Mo(110) (clean surface), MoO2Cl2 adsorbed on a full inhibitor layer of CF3COOH (bound by CF3COOH → C2OF3* + O* + ½ H2; 3.9 per nm²), less one molecule per cell,, 1.54 nm² surface unit cell, gas-phase pressure of 10 Pa by transition-state theory on optB88-vdW//r2SCAN+rVV10 (remark: not checked against measurements; with estimated vibrations) -> log10 of the equilibrium fractional coverage by the intact molecule, ignoring reactions (400 °C) -0.4